KNbSi$_2$O$_7$ (P4bm, #100) | Boltzmann equation in r2SCAN | Wigner coherence term as a fraction of the total lattice thermal conductivity at 300 K (r2SCAN, Boltzmann transport): 41.57 % | lattice thermal conductivity anisotropy κ$_{max}$/κ$_{min}$ at 300 K (r2SCAN): 1.44 | lattice thermal conductivity along the least conductive direction at 300 K (r2SCAN): 1.57 W/(m K) | mean relative phonon linewidth at 300 K (r2SCAN): 5.1 % | direction-averaged lattice contribution to the thermal conductivity at 300 K from Boltzmann transport theory at the r2SCAN level: 2.03 W/(m K)
Na$_2$CuP (Cmcm, #63) | Boltzmann equation in r2SCAN | Wigner coherence term as a fraction of the total lattice thermal conductivity at 300 K (r2SCAN, Boltzmann transport): 7.13 % | ratio of maximum to minimum directional lattice thermal conductivity at 300 K from the Boltzmann transport equation with the r2SCAN functional: 1.60 | lowest directional κ$_L$ at 300 K (r2SCAN, phonon BTE): 2.47 W/(m K) | mean phonon Γ/ω at 300 K (r2SCAN BTE): 2.57 % | isotropic average of the lattice thermal conductivity at 300 K at the r2SCAN level: 3.05 W/(m K)
Sc2TeS2 (P-3m1) | Boltzmann equation in r2SCAN+rVV10 | Wigner coherence term as a fraction of the total lattice thermal conductivity at 300 K (r2SCAN, Boltzmann transport): 1.00 % | ratio of maximum to minimum directional lattice thermal conductivity at 300 K from the Boltzmann transport equation with the r2SCAN functional: 4.62 | lowest directional κ$_L$ at 300 K (r2SCAN, phonon BTE): 1.76 W/(m K) | mean phonon Γ/ω at 300 K (r2SCAN BTE): 1.20 % | average lattice thermal conductivity at 300 K (r2SCAN+rVV10): 6 W/(m K)
stannite Cu2ZnSiTe4 (I-42m) | Boltzmann equation in r2SCAN+rVV10 | Wigner coherence term as a fraction of the total lattice thermal conductivity at 300 K (r2SCAN, Boltzmann transport): 1.10 % | ratio of maximum to minimum directional lattice thermal conductivity at 300 K from the Boltzmann transport equation with the r2SCAN functional: 1.24 | lowest directional κ$_L$ at 300 K (r2SCAN, phonon BTE): 8.02 W/(m K) | mean phonon Γ/ω at 300 K (r2SCAN BTE): 1.06 % | average lattice thermal conductivity at 300 K (r2SCAN+rVV10): 9.29 W/(m K)